First-principles data

compound, space group, case, method, remark, result
HfV2N3, I4/mmm, on the lattice of HfTi2N3, DFT-PBEsol, -, "⟨dNN⟩ 2.029 angstrom; ⟨dNN⟩ (V site, 6-fold coordination) 2.164 angstrom"
Sc4IrCuZn2, R-3m, on the lattice of Lu4IrCuZn2, DFT-r2SCAN, -, ⟨dNN⟩ 2.896 angstrom; mean first-shell distance ⟨R⟩ for the Sc site 3.056 angstrom
Co7W, Pmm2, +1.5% biaxial (100) strain at constant perpendicular cell length, DFT-PBE, -, ⟨dNN⟩ 2.501 angstrom; shortest Co–X distance (X in the first shell) 2.470 angstrom; distance from Co to its farthest first-shell neighbor 2.674 angstrom
PbAgPt, Imma, -, DFT (LDA), doubtful, ⟨dNN⟩ 2.822 angstrom; lattice parameter b 5.549 angstrom; lattice parameter c 7.488 angstrom
rock-salt AgF, Fm-3m, "+2.4% uniaxial strain along [001], other dimensions held", DFT (LDA), -, ⟨dNN⟩ 2.394 angstrom; shortest F–X distance (X in the first shell) 2.394 angstrom; distance from F to its farthest first-shell neighbor 2.451 angstrom
HfSiC2, P3m1, on the lattice of TiSiC2, DFT-PBEsol, -, "⟨dNN⟩ 1.906 angstrom; ⟨dNN⟩ (Hf site, 4-fold coordination) 2.042 angstrom"
Fe5Co3Mn2, P4/mmm, on the lattice of Fe5Co3Pt2, DFT-PBEsol, -, "⟨dNN⟩ 2.485 angstrom; ⟨dNN⟩ (Mn site, 12-fold coordination) 2.613 angstrom"
VHf2CN2, P3m1, keeping the Hf2ZrCN2 lattice, DFT-PBE, -, "⟨dNN⟩ 2.221 angstrom; ⟨dNN⟩ (V site, 6-fold coordination) 2.293 angstrom"